Tetrakis(tert-butoxo)hafnium adsorbed on a full inhibitor layer of acetic acid (bound by AcOH + OH* → C2H3O2* + H2O; 3.4 per nm²), less one molecule per cell, on amorphous SiO2 with 4.1 OH per nm² (1.45 nm² cell) was studied in r2SCAN+rVV10 (remark: not checked against measurements; one patch of a glass that a learned potential made; the slab has a lower form), where its molecular adsorption energy (negative if bound) equals -1.13 eV.
Tris(dimethylamino)silane adsorbed on a full inhibitor layer of (dimethylamino)trimethylsilane (bound by SiMe3(NMe2) → SiC5H14N* + ½ H2; 1.9 per nm²) on clean Ru(0001) (1.57 nm² supercell) was studied in rev-vdW-DF2//r2SCAN+rVV10 (remark: not checked against measurements), where its molecular adsorption energy (negative if bound) equals -0.51 eV.
Within rev-vdW-DF2//r2SCAN+rVV10, MoO2Cl2 adsorbed on a full inhibitor layer of (dimethylamino)trimethylsilane (bound by SiMe3(NMe2) → SiC5H14N* + ½ H2; 2.0 per nm²), less one molecule per cell, on clean W(110) (1.48 nm² supercell) (remark: not checked against measurements; the adsorbed precursor has a lower state, perhaps behind a barrier) is found to have a molecular adsorption energy (negative if bound) of -4.60 eV.
Within HSE06-D3(BJ)//r2SCAN+rVV10, (ethylcyclopentadienyl)(pyrrolyl)ruthenium adsorbed on a full inhibitor layer of acetic acid (bound by AcOH + NH2* → C2H3O2* + NH3; 4.3 per nm²) on a-Si3N4 slab terminated by NH2 (4.3 nm⁻²) and NH (4.3 nm⁻²) (1.16 nm² supercell) (remark: not checked against measurements; one patch of a glass that a learned potential made; the slab has a lower form) is found to have a molecular adsorption energy (negative if bound) of -0.91 eV.